DFT results

compound; space group; system; functional; remark; result
HfZrCl8; P-1; -1.2% biaxial strain in the (100) plane; PET-MAD-S 1.6+D3(BJ) (machine-learned potential); -; "energy relative to the unstrained cell 0.514 meV/atom; mean in-plane stress, positive in tension -0.258 GPa"
cubic Y2O3; Ia-3; -2% biaxial strain in the (001) plane; PET-OMAD-S (machine-learned potential); -; "energy relative to the unstrained cell 8.047 meV/atom; mean in-plane stress, positive in tension -4.440 GPa"
MnZnS2; Cm; +1.5% (010) biaxial strain; PET-OMat-S (machine-learned potential); -; "energy relative to the unstrained cell 3.126 meV/atom; mean in-plane stress, positive in tension 1.590 GPa"
ZrCuHg2; F-43m; +2% (001) biaxial strain; PET-MAD-S 1.6 (machine-learned potential); -; "energy relative to the unstrained cell 2.572 meV/atom; mean in-plane stress, positive in tension 1.124 GPa"
zirconium titanate; Pmn2_1; -1.6% (010) biaxial strain; rigid-ion Morse (force field); -; "energy relative to the unstrained cell 5.397 meV/atom; mean in-plane stress, positive in tension -2.842 GPa"
MnFeBr4; -; sheet, +2% in-plane uniaxial strain perpendicular to the shortest lattice vector; MACE-MPA-0 (machine-learned potential); -; "energy relative to the unstrained cell 1.391 meV/atom; uniaxial stress, positive in tension 0.516 N/m"
InGaSb2; P3m1; +1% (0001) biaxial strain; WC; -; "energy relative to the unstrained cell 1.859 meV/atom; mean in-plane stress, positive in tension 0.937 GPa"
Pb6S5Se; C2/m; -1.5% biaxial strain in the (001) plane; DFT-r2SCAN; -; "energy relative to the unstrained cell 3.843 meV/atom; mean in-plane stress, positive in tension -1.504 GPa"
Li4Br3Cl; Pm-3m; +3.38% [001]/[110] shear strain; DFT-PBE; -; "energy relative to the unstrained cell 1.444 meV/atom; shear stress 0.683 GPa"
La2TaNbO8; C2; -2.25% biaxial strain in (100), no Poisson relaxation; DFT-PBEsol; -; "energy relative to the unstrained cell 14.66 meV/atom; mean in-plane stress, positive in tension -7.830 GPa"
CoNi2Si6; P-3m1; +2.25% [1-100]/[0001] shear strain; SevenNet-l3i5 (machine-learned potential); -; "energy relative to the unstrained cell 0.515 meV/atom; shear stress 0.569 GPa"
scandium tantalate; Cmc2_1; -0.8% (100) biaxial strain; SevenNet-l3i5 (machine-learned potential); -; "energy relative to the unstrained cell 1.073 meV/atom; mean in-plane stress, positive in tension -1.633 GPa"
ZrW2MoN4; P3m1; uniaxial strain ε = +2% along [11-20]; PET-OMAD-S (machine-learned potential); -; "energy relative to the unstrained cell 5.149 meV/atom; uniaxial stress, positive in tension 7.626 GPa"
WMo; Cmmm; -1% (001) biaxial strain; DFT (LDA); -; "energy relative to the unstrained cell 4.675 meV/atom; mean in-plane stress, positive in tension -5.161 GPa"
Sc2InGaO6; R3; +0.5% (0001) biaxial strain; DFT-r2SCAN; -; "energy relative to the unstrained cell 0.614 meV/atom; mean in-plane stress, positive in tension 1.914 GPa"
Sn3Si5; R3m; +2.4% (0001) biaxial strain; GFN1-xTB (tight binding); -; "energy relative to the unstrained cell 9.551 meV/atom; mean in-plane stress, positive in tension 2.460 GPa"
InGaN2; P3m1; [11-20] axis strained by -1.5%, remaining dimensions unchanged; PBEsol+D3(BJ); -; "energy relative to the unstrained cell 2.855 meV/atom; uniaxial stress, positive in tension -4.092 GPa"
SiGe7; Pmm2; +0.75% [100]/[010] shear strain; MACE-MPA-0 (machine-learned potential); -; "energy relative to the unstrained cell 0.123 meV/atom; shear stress 0.229 GPa"
Ga4AlP5; R3m; +6.75% shear strain between [11-20] and [1-100]; GFN1-xTB (tight binding); -; "energy relative to the unstrained cell 13.45 meV/atom; shear stress 2.863 GPa"
Ta3W3N4; P4mm; +2.25% uniaxial strain along [001]; DFT-r2SCAN; doubtful; energy relative to the unstrained cell 7.216 meV/atom
BaCaTi2O6; Amm2; -0.5% biaxial strain in the (001) plane; PET-MAD-S 1.6 (machine-learned potential); -; "energy relative to the unstrained cell 0.672 meV/atom; mean in-plane stress, positive in tension -1.779 GPa"
InGaP2; P3m1; [0001] axis strained by +2%, remaining dimensions unchanged; PBEsol+D3(BJ); -; "energy relative to the unstrained cell 4.473 meV/atom; uniaxial stress, positive in tension 3.195 GPa"
Y6AlC2Pb; P4/mmm; -3% biaxial strain in the (001) plane, other dimensions held; DFT-PBE; doubtful: it includes the strain energy of another functional's geometry; energy relative to the unstrained cell 78.03 meV/atom
chromium(II) chloride; Pnn2; -2.4% (001) biaxial strain; SevenNet-0 (machine-learned potential); -; "energy relative to the unstrained cell 3.234 meV/atom; mean in-plane stress, positive in tension -0.824 GPa"
In2Ga2AlN5; C2221; +0.5% uniaxial strain along [010]; CHGNet 0.3.0+D3(BJ) (machine-learned potential); -; "energy relative to the unstrained cell 0.060 meV/atom; uniaxial stress, positive in tension 0.367 GPa"
Ca3SiO; Imma; +2% biaxial strain in the (001) plane, other dimensions held; PET-OMAD-S (machine-learned potential); -; "energy relative to the unstrained cell 7.577 meV/atom; mean in-plane stress, positive in tension 2.859 GPa"
Co6PdGaN2; P4/mmm; +4.5% [110]/[001] shear strain; MACE-MPA-0 (machine-learned potential); -; "energy relative to the unstrained cell 4.111 meV/atom; shear stress 2.841 GPa"
NaLi2CuTiSe4; P-42m; -1% (001) biaxial strain; PET-MAD-S 1.6 (machine-learned potential); -; "energy relative to the unstrained cell 0.825 meV/atom; mean in-plane stress, positive in tension -0.541 GPa"
Ba2ZrPbO6; P4/mmm; -0.5% biaxial strain in the (110) plane; DFT-PBE; -; "energy relative to the unstrained cell 0.737 meV/atom; mean in-plane stress, positive in tension -1.374 GPa"
tetragonal perovskite SRO; I4/mcm; uniaxial strain ε = +2.4% along [110]; MACE-MPA-0 (machine-learned potential); -; "energy relative to the unstrained cell 3.207 meV/atom; uniaxial stress, positive in tension 3.337 GPa"
BST50; Pm; +1.2% (001) biaxial strain; rigid-ion Morse (force field); doubtful; "energy relative to the unstrained cell 2.519 meV/atom; mean in-plane stress, positive in tension 2.637 GPa"
PbCdSnTe3; Cm; uniaxial strain ε = +1.5% along [100]; DFT-PBEsol; -; "energy relative to the unstrained cell 1.631 meV/atom; uniaxial stress, positive in tension 1.175 GPa"